{"compound": "wurtzite GaN", "system": "Mn-P pair (Mn_Ga–P_N), charge +2, spin 1, about C3v symmetry, nucleus: Ga with 4 N at 1.92 to 2.04 Å, 3.25 Å from the atom with the most spin, mean of 6 alike", "method": "r2SCAN on HSE06 geometries", "nuclear quadrupole coupling constant (NQCC) of gallium-69 [MHz]": 27.3, "spin-up minus spin-down electron count in the atom's Voronoi cell [electrons]": 0.006}
{"compound": "monoclinic Ga2O3", "system": "C-Si pair (C_O–Si_Ga), charge 0, spin 1/2, on the Ga site with 4 O at a mean 1.84 Å and the O site with 3 Ga at a mean 1.87 Å, about C1 symmetry, nucleus: Ga with 1 C at 1.94 Å and 5 O at 1.98 to 2.20 Å, 1.94 Å from the atom with the most spin", "method": "PBEsol on HSE06 geometries", "nuclear quadrupole coupling constant (NQCC) of gallium-69 [MHz]": -49.0, "spin-up minus spin-down electron count in the atom's Voronoi cell [electrons]": 0.004}